Simulation summary

When the elementary step Zn(C2H5)(hfac)* → hfac* + Zn(C2H5)* over Rh(111) (hfac: hexafluoroacetylacetonate) is calculated with rev-vdW-DF2, the Zn-O distance in the transition state (breaking bond) is 2.70 Å, the magnitude of the transition state's imaginary frequency (rigid slab) is 28 cm-1, the net Bader charge on the adsorbate in the transition state is -0.72 e and the zero-point correction to the forward barrier is 0.00 eV.

We ran rev-vdW-DF2 on acac ligand loss from Zn(acac)* to give Zn* + acac* on Cu(111) (acac: acetylacetonate) and found that its Zn-O distance in the transition state (breaking bond) is 2.62 Å, its magnitude of the transition state's imaginary frequency (rigid slab) is 65 cm-1, its net Bader charge on the adsorbate in the transition state is -0.43 e and its zero-point correction to the forward barrier is -0.06 eV.